DFT results

Task: estimate the r²SCAN+rVV10 result for a surface Si atom (bonded to 3 N, and to O of the adsorbate; 0.2 Å below the adsorbate-free surface's top heavy atom) beside reacted iPrOH (split into C3H7O (on Si) and H (on N)) on clean (0001) surface of β-Si3N4 (adsorbate coverage of 0.67 per nm²) (remark: the surface is metastable, as it has a lower form; other products may be lower).
Answer: distance from Si to its nearest bonded N neighbour 1.71 Å, longest Si-N bond distance 1.80 Å and distance from surface Si to the bonded O atom of the adsorbate 1.60 Å